Computed values

Crystal, System, Functional, Remark, Thermochemical threshold energy at 0 K [eV]
gas-phase EI fragmentation pathway GaHI2 + e⁻ → GaHI + I⁺ + 2e⁻, -, CCSD(T)//ωB97X-D3(BJ), not checked against measurements, 13.27
gas-phase EI fragmentation pathway RuFCl3 + e⁻ → RuCl3 + F⁺ + 2e⁻, -, r2SCAN-D4//ωB97X-D3(BJ), not checked against measurements; a ground state's spin is unsure, 20.90
reaction SiCl2Br2(g) + e⁻ → SiClBr2⁻(g) + Cl(g), -, PBE0-D3(BJ)//ωB97X-D3(BJ), not checked against measurements, 1.50
OH⁻ formation from Re(OH)3 by gas-phase DEA with loss of neutral Re(OH)2, -, B2GP-PLYP-D3(BJ)//ωB97X-D3(BJ), "not checked against measurements; includes a large, rough spin-orbit shift; a ground state's spin is unsure", 2.39
gas-phase dissociative ionization e⁻ + Mo(CO)2(CNMe) → Mo(CO)2 + CNMe⁺ + 2 e⁻, CNMe: methyl isocyanide, CCSD(T)//ωB97X-D3(BJ), not checked against measurements; some of this molecule's thresholds have a large triples correction; a ground state's spin is unsure, 13.81
gas-phase dissociative ionization e⁻ + HfCl3(OiPr) → HfCl2(OiPr) + Cl⁺ + 2 e⁻, -, ωB97M-V//ωB97X-D3(BJ), not checked against measurements, 18.30
gas-phase dissociative electron attachment e⁻ + BH2(OMe) → BH(OMe)⁻ + H, -, r2SCAN-D4//ωB97X-D3(BJ), not checked against measurements, 4.27
gas-phase ion-pair formation e⁻ + ZnEt2(SMe2) → ZnEt(SMe2)⁺ + C2H5⁻ + e⁻, -, ωB97M-V//ωB97X-D3(BJ), not checked against measurements, 8.09
gas-phase dissociative electron attachment e⁻ + Si(OMe)3(StBu) → Si(OMe)3⁻ + StBu, -, B2GP-PLYP-D3(BJ)//ωB97X-D3(BJ), not checked against measurements, 2.74
the gas-phase dissociative electron attachment e⁻ + BMe2(OSiMe3) → BMe2 + OSiMe3⁻, -, PBE0-D3(BJ)//ωB97X-D3(BJ), not checked against measurements, 3.47
gas-phase dissociative ionization e⁻ + InMe(iBu) → In(iBu)⁺ + CH3 + 2 e⁻, -, ωB97M-V//ωB97X-D3(BJ), not checked against measurements, 8.01
gas-phase dissociative ionization e⁻ + Ge(CH2tBu)Cl3 → GeCl3 + CH2tBu⁺ (rearranged) + 2 e⁻, -, ωB97M-V//ωB97X-D3(BJ), not checked against measurements, 9.65
SH⁻ formation from Al(SH)2 by gas-phase DEA with loss of neutral Al(SH), -, ωB97M-V//ωB97X-D3(BJ), not checked against measurements, -0.14
H⁻ production by DEA to gas-phase IrH(CO)4 with Ir(CO)4 as the neutral fragment, -, B2GP-PLYP-D3(BJ)//ωB97X-D3(BJ), not checked against measurements, 2.62
gas-phase dissociative ionization e⁻ + MoO2Cl2(NHMe2) → MoOCl2(NHMe2) + O⁺ + 2 e⁻, -, r2SCAN-D4//ωB97X-D3(BJ), not checked against measurements; a ground state's spin is unsure, 19.66
gas-phase dissociative electron attachment e⁻ + BH2(vinyl) → BH(vinyl)⁻ (rearranged) + H, -, B2GP-PLYP-D3(BJ)//ωB97X-D3(BJ), not checked against measurements, 2.16
gas-phase dissociative ionization e⁻ + GaMe2(OMe) → GaMe2 + OCH3⁺ (rearranged) + 2 e⁻, -, CCSD(T)//ωB97X-D3(BJ), not checked against measurements, 11.36
dissociative electron attachment to gas-phase AlCl2(SH) producing AlCl2⁻ and SH, -, CCSD(T)//ωB97X-D3(BJ), not checked against measurements, 1.66
gas-phase EI fragmentation pathway GaH2(NiPr2) + e⁻ → GaH(NiPr2) + H⁺ + 2e⁻, -, PBE0-D3(BJ)//ωB97X-D3(BJ), not checked against measurements, 16.95
electron-impact ion-pair formation from gas-phase GaCl2(PH3) giving GaCl(PH3)⁺ and Cl⁻, -, B2GP-PLYP-D3(BJ)//ωB97X-D3(BJ), not checked against measurements, 7.04
gas-phase EI fragmentation pathway TiH3 + e⁻ → TiH2 + H⁺ + 2e⁻, -, ωB97M-V//ωB97X-D3(BJ), not checked against measurements, 15.98
non-resonant production of the fragment ion pair Ga⁻ + PH3⁺ by electron impact on gaseous Ga(PH3), -, r2SCAN-D4//ωB97X-D3(BJ), not checked against measurements; an atom's spin-orbit lowering may be too small, 9.63
gas-phase ion-pair formation e⁻ + Ti(NH2)2(NMe2)2 → Ti(NH2)2(NMe2)⁺ + NMe2⁻ + e⁻, -, PBE0-D3(BJ)//ωB97X-D3(BJ), not checked against measurements, 8.74
gas-phase ion-pair formation e⁻ + ZnCl(StBu) → Zn(StBu)⁺ + Cl⁻ + e⁻, -, B2GP-PLYP-D3(BJ)//ωB97X-D3(BJ), not checked against measurements, 8.43
the gas-phase ion-pair formation e⁻ + HNEtMe → CH3NHCHCH3⁺ + H⁻ + e⁻, parent molecule: ethylmethylamine, ωB97M-V//ωB97X-D3(BJ), not checked against measurements, 8.34
gas-phase dissociative electron attachment e⁻ + SiMe3(NHSiMe3) → SiMe2(NHSiMe3) + CH3⁻, -, B2GP-PLYP-D3(BJ)//ωB97X-D3(BJ), not checked against measurements, 3.89
reaction MoBr2(CO)(g) + e⁻ → MoBr(CO)⁻(g) + Br(g), -, B2GP-PLYP-D3(BJ)//ωB97X-D3(BJ), not checked against measurements, 1.64
gas-phase dissociative ionization e⁻ + ZnH(NEtMe) → ZnH + NEtMe⁺ (rearranged) + 2 e⁻, -, ωB97M-V//ωB97X-D3(BJ), not checked against measurements, 8.17
the gas-phase dissociative ionization e⁻ + W(OMe)4 → W(OMe)3 + OCH3⁺ (rearranged) + 2 e⁻, -, r2SCAN-D4//ωB97X-D3(BJ), not checked against measurements, 11.58
the gas-phase ion-pair formation e⁻ + Pd(allyl)F → Pd(allyl)⁺ + F⁻ + e⁻, -, ωB97M-V//ωB97X-D3(BJ), not checked against measurements, 7.31
gas-phase ion-pair formation e⁻ + Ru(dmbd)(CO) → Ru(CO)⁻ + dmbd⁺ + e⁻, "dmbd: 2,3-dimethylbutadiene", B2GP-PLYP-D3(BJ)//ωB97X-D3(BJ), not checked against measurements; spin-contaminated, 10.34
gas-phase ion-pair formation e⁻ + AlCl2(OMe) → AlCl2⁻ + OCH3⁺ (rearranged) + e⁻, -, r2SCAN-D4//ωB97X-D3(BJ), not checked against measurements, 9.88